- tetragonal germanium dioxide, Mo incorporated on the Ge sublattice, charge 0, spin 1, about D2h symmetry, nucleus: Ge with 6 O at 1.86 to 1.92 Å, 2.92 Å from the atom with the most spin, mean of 2 alike: PBEsol on HSE06 geometries germanium-73 quadrupole coupling constant (QCC) -19.8 MHz, Voronoi spin population of the atom 0.017 electrons
- aluminum nitride (AlN), pair made of O incorporated on the N sublattice and Ge incorporated on the Al sublattice, charge -1, spin 1/2, about C1 symmetry, nucleus: Ge with 2 N at 1.98 to 2.02 Å, part of the defect and with the most spin: r²SCAN on HSE06 geometries (remark: this charge is never the stable one) germanium-73 quadrupole coupling constant (QCC) -46.8 MHz, Voronoi spin population of the atom 0.332 electrons
- cubic yttrium oxide, pair made of H in an interstitial position and Ge incorporated on the Y sublattice, charge -1, spin 1/2, on the Y site with 6 O at a mean 2.28 Å, about C1 symmetry, nucleus: Ge with 2 O at 1.92 to 1.93 Å, part of the defect and with the most spin: PBEsol on HSE06 geometries (remark: this charge is never the stable one) germanium-73 quadrupole coupling constant (QCC) 46.5 MHz, Voronoi spin population of the atom 0.416 electrons
- sapphire (alumina), pair made of Hf incorporated on the Al sublattice and Ge incorporated on the Al sublattice, charge -1, spin 1/2, about C3 symmetry, nucleus: Ge with 3 O at 2.01 Å, part of the defect and with the most spin: HSE06 germanium-73 quadrupole coupling constant (QCC) 145 MHz, η_EFG 0.00, Voronoi spin population of the atom 0.448 electrons, Ns↑ − Ns↓ in the atom's PAW sphere 0.054 electrons, spin-up minus spin-down p occupation in the atom's PAW sphere 0.263 electrons, d-orbital spin population in the atom's PAW sphere 0.004 electrons
- α-quartz silica (P3221, trigonal), pair made of Hf incorporated on the Si sublattice and Ge incorporated on the Si sublattice, charge -1, spin 1/2, about C1 symmetry, nucleus: Ge with 4 O at 1.79 to 1.96 Å, part of the defect and with the most spin: HSE06 (remark: a lower, rearranged state exists) germanium-73 quadrupole coupling constant (QCC) 41.5 MHz, η_EFG 0.46, Voronoi spin population of the atom 0.537 electrons, Ns↑ − Ns↓ in the atom's PAW sphere 0.218 electrons, spin-up minus spin-down p occupation in the atom's PAW sphere 0.142 electrons, d-orbital spin population in the atom's PAW sphere 0.011 electrons
- 4H-silicon carbide (P63mc, hexagonal), pair made of Ge incorporated on the Si sublattice and B incorporated on the Si sublattice, 4H polytype, charge 0, spin 1/2, on the hexagonal site of Si and the hexagonal site of Si, about C1 symmetry, nucleus: Ge with 4 C at 1.96 to 1.98 Å, part of the defect, 3.66 Å from the atom with the most spin: PBEsol on HSE06 geometries germanium-73 quadrupole coupling constant (QCC) -4.61 MHz, Voronoi spin population of the atom 0.000 electrons